Computed values

Within ωB97M-V/C-PCM//B3LYP-D4, the aqueous cleavage of the Si-Si bond of SiH(OH)-SiH2 in the ring SiH(OH)(SiH2)3 (a cluster model of amorphous silicon) by F⁻ (3 further explicit waters, etchant at 1 mol/L, associative path) (remark: this method missed its lab check; in ωB97M-V/SMD it lies below a neighboring minimum, so is no barrier from that side) is found to have a Gibbs energy of the second transition state relative to the separated reactants (Si-Si breaks, 25 °C) of 9.4 kJ/mol.

polar orthorhombic (Pca21) HfO2 with Y on 12.5% of the cation sites and Nb on 12.5% of the cation sites (stress-free, one quasi-random Hf24Y4Nb4O64 cell, single domain, axis 1 the long one and 3 along the polarization as counted from fluorite) was studied in r²SCAN+rVV10 (remark: not checked against measurements), where its elastic constant C11 equals 357 GPa, its elastic constant C22 equals 388 GPa, its elastic constant C33 equals 373 GPa, its elastic constant C23 equals 125 GPa, its elastic constant C13 equals 104 GPa and its elastic constant C12 equals 137 GPa.

polar orthorhombic (Pca21) ZrO2 with Ca on 3.12% of the cation sites and compensating vacancies on 1.56% of the O sites ((001) film at -3% biaxial strain, one quasi-random Zr31CaO63 cell, uniform polarization reversal with the polar and spacer layers swapping roles) was studied in DFT-PBEsol (remark: not checked against measurements), where its switching barrier equals 46.0 meV per formula unit, its energy of the reversed state relative to the start, with the dopants left in place equals 26.0 meV per formula unit and its spontaneous polarization (half the charge switched along c) equals 58.2 μC/cm².

MoO2Br2 adsorbed on hydroxylated m-ZrO2(-111) surface (4.5 bridging OH/nm²) (1.33 nm² cell) was studied in rev-vdW-DF2//r²SCAN+rVV10 (remark: not checked against measurements; includes a rearrangement of the surface; the adsorbed molecule has a nearly broken bond), where its molecular adsorption energy (negative if bound) equals -2.19 eV.

an isolated pair of neutral In and Ba atoms (lowest electronic state found, head-on collision, by centre-of-mass energy) was studied in scalar-relativistic MP2 (remark: not checked against measurements), where its distance of closest approach (at 1000 eV) equals 0.740 Å and its distance of closest approach (at 3000 eV) equals 0.533 Å.

Within PBE0-D3(BJ)//ωB97X-D3(BJ), the gas-phase reaction HCl + cyclo[NHSiH2NHSiH2] → NH2SiH2NHSiH2Cl (second reactant: a molecular model of a silazane ring of two Si; surface modeled: silicon nitride) (remark: not checked against measurements; a structure keeps a stray imaginary mode) is found to have a reaction enthalpy at 298 K of -135.6 kJ/mol.

An ordered monolayer of the carboxylic acid C11H5F17O2 (R-COOH → RCOO* + ½ H2, R = 1H,1H,2H,2H-perfluorodecyl) on bare Cu(111) (2.6 molecules per nm², 1 per cell) was studied in BEEF-vdW on rev-vdW-DF2 geometries (remark: not checked against measurements), where its reaction energy per molecule (from the uncoated surface and the gas, negative if favourable) equals -1.05 eV and its work function of the uncoated surface equals 4.99 eV.

a metal-ferroelectric-metal stack of (001)-oriented Pca2_1 Hf0.5Zr0.5O2 and Si-terminated CoSi2(001) at zero bias (8 cation planes thick, ordered alloy, fluorite-type CoSi2 strained to fit the film, abrupt single-domain model, polarization counted from cubic fluorite) was studied in RPBE on r²SCAN+rVV10 geometries (remark: the same calculation in HSE06 missed its lab check; the electrode is strained by up to 5.1%), where its electron barrier (interface that the polarization points away from) equals 1.39 eV, its electron barrier (interface that the polarization points toward) equals 1.31 eV, its hole barrier (interface that the polarization points away from) equals 2.73 eV and its hole barrier (interface that the polarization points toward) equals 2.82 eV.

A surface Ga atom (bonded to 3 O, and to C of the adsorbate; 0.8 Å below the adsorbate-free surface's top heavy atom) beside the adsorbed product of the step AlMe2* → AlMe* + Me* (earlier: AlMe3 monomer dissociates at its bond to Me) on bare a-InGaZnO4 surface (coverage 0.86 per nm²) was studied in r²SCAN ΔSCF on r²SCAN+rVV10 geometries (remark: its lab check passed, but had no case like this; one small patch, and a learned potential made the glass; its calibration, in a metal, may not carry over; the product may have lower forms), where its core-level Ga 2p3/2 binding energy (from the vacuum level of the adsorbate-free surface, calibrated to one measured line) equals 1123.07 eV.

Within DFT-PBEsol, wurtzite Al0.75Sc0.25N with In on 4.17% of the cation sites (stress-free, one quasi-random Al34Sc12In2N48 cell, single domain) (remark: not checked against measurements) is found to have a piezoelectric constant e33 of 2.21 C/m², a piezoelectric constant e31 of -0.72 C/m², a piezoelectric constant e15 of -0.30 C/m² and a piezoelectric constant e31,f of a clamped film of -1.92 C/m².

Al substituting for Pb in ordered PbZr0.5Ti0.5O3 (space group R3m, #160) (on the 3a site with 9 O neighbours at a mean 2.77 Å, in the growth that favours it most, with chemical potentials relative to the elements of -4.53 eV for Al and 0 eV for Pb) was studied in r²SCAN with HSE06 band edges (remark: not checked against measurements), where its formation energy with Fermi level at valence band top (charge +1) equals 0.31 eV, its formation energy with Fermi level at valence band top (charge -1) equals 7.60 eV and its formation energy with Fermi level in mid gap equals 2.25 eV.

Within r²SCAN+rVV10, a (10-10) slab in vacuum with 6 cation layers cleaved from bulk wurtzite ZnO (space group P6_3mc) (2×1 cell, with 1 H2O taken up on each face per 34 Å² cell) (remark: not checked against measurements) is found to have an energy relative to the bulk wurtzite (P63mc) phase and free H2O at 0 K of 112.2 meV per cation.

Within DFT-r2SCAN, an O atom (bonded to 2 In and 1 Ga; 2.82 Å from the defect) at interstitial H (charge +1; as a hydroxyl; nearest metals In at 2.6 Å, In at 2.8 Å, In at 2.9 Å, In at 3.0 Å and Ga at 3.1 Å) in In-Ga-Zn oxide (amorphous, 2:2:1 metal atomic ratio) (remark: such values missed their lab check; a learned potential made the glass) is found to have a quadrupole coupling C_Q of ¹⁷O of 4.82 MHz and a field-gradient asymmetry η of 0.57.

Ru(cyclo[CCHCHCHCH]) adsorbed on Ru(0001) precovered with 3.9 N per nm² (1.02 nm² cell) was studied in rev-vdW-DF2 (remark: this method missed its lab check on clean surfaces; the layer rearranges into a higher form than its reference, and a lower one may exist; the search may have missed a lower arrangement of the layer; it binds differently on the clean surface), where its change in adsorption energy from the clean surface (positive if weaker) equals 0.71 eV.

Within DFT-r2SCAN, an O atom (bonded to 4 In; 2.78 Å from the defect) at interstitial H (charge +1; as a hydroxyl; nearest metals Zn at 2.5 Å, In at 2.7 Å, In at 2.8 Å, In at 3.2 Å and In at 3.2 Å) in In-Ga-Zn oxide (amorphous, 2:1:1 metal atomic ratio) (remark: such values missed their lab check; a learned potential made the glass) is found to have a quadrupole coupling C_Q of ¹⁷O of -2.17 MHz and a field-gradient asymmetry η of 0.55.

Within PW6B95-D3(BJ)//ωB97X-D3(BJ), the product complex of the gas-phase oxygen transfer MoO2Br2 + CO → MoOBr2 + CO2 (singlet) (remark: not checked against measurements; spin-contaminated) is found to have an enthalpy at 298 K relative to the separated reactants of 39.6 kJ/mol.

The reaction O-H* + MoCl5 → O-MoCl4* + HCl at a full inhibitor layer of aniline (bound by aniline + OH* → C6H6N* + H2O; 4.2 per nm²) on amorphous HfO2 with 6.7 OH per nm² (1.19 nm² cell) was studied in r²SCAN+rVV10 (remark: one patch of a glass that a learned potential made), where its reacting H-Cl distance at the transition state equals 1.35 Å, its reacting Mo-O distance at the transition state equals 1.97 Å, its reacting O-H distance at the transition state equals 1.61 Å and its reacting Mo-Cl distance at the transition state equals 2.86 Å.

Within r²SCAN + a Boltzmann size-effect model, β1-trinickel silicide ((111) top surface, current in that plane and perpendicular to [10-1], single crystal with fully diffuse surfaces) (remark: not checked against measurements; its bulk resistivity comes from a calculation that missed its lab check) is found to have a square-wire resistivity at 295 K (5 nm wide) of 91.3 μΩ cm, a square-wire resistivity at 295 K (10 nm wide) of 62.9 μΩ cm and a square-wire resistivity at 295 K (20 nm wide) of 48.7 μΩ cm.

The etch step HCl(g) → Cl (on 1 Al and 2 Ni) + H (on 1 Al and 1 Ni) (HCl breaking its H-Cl bond) on adsorbate-free NiAl(110) (0.92 nm² cell) was studied in RPBE//r²SCAN+rVV10 (remark: not checked against measurements), where its activation barrier (from the adsorbed state) equals 0.29 eV, its transition-state energy (relative to the separated reactants) equals 0.29 eV and its reverse barrier equals 0.81 eV.

Within RPBE//rev-vdW-DF2, an adlayer of CHC on Si-terminated IrSi(011) (axes b < a < c) (1.57 nm² cell) (remark: not checked against measurements; the surface itself rearranges; lies above a mixture of thinner and denser layers in rev-vdW-DF2) is found to have a mean formation energy per adsorbate (6.4 per nm², against CH4(g) and H2(g)) of 4.15 eV and a mean formation energy per adsorbate (11.4 per nm², against CH4(g) and H2(g)) of 4.61 eV.

Within scalar-relativistic LDA, the Rb–Cs pair (neutral atoms, isolated) (lowest electronic state found, spin-unrestricted) (remark: unlike r2SCAN's) is found to have a net number of unpaired spins (1.3 Å apart) of 2.

Within r²SCAN+rVV10, wurtzite Al0.75Sc0.25N with Si on 18.8% of the cation sites and compensating vacancies on 6.25% of the cation sites (stress-free, one quasi-random Al24Sc12Si9N48 cell) is found to have an effective coordination number of Al of 3.9, a mean bond length of Al of 1.896 Å, an effective coordination number of Si of 3.8, a mean bond length of Si of 1.759 Å, an effective coordination number of Sc of 4.1 and a mean bond length of Sc of 2.088 Å.

splitting of chemisorbed Al(CH3)2ClF into adsorbed Al(CH3)2Cl and a fluorine adatom on Al-terminated Al3Ta(110) was studied in optB88-vdW//rev-vdW-DF2 (remark: this method puts whole depositions too far uphill), where its reaction energy (each species adsorbed separately) equals 0.38 eV.

Within rev-vdW-DF2//r²SCAN+rVV10, HfI4/fluorinated α-Al2O3(0001) (15.3 bridging F nm⁻²) (coverage 0.73 per nm², intact) (remark: not checked against measurements) is found to have an adsorption energy (negative if bound) of -0.41 eV.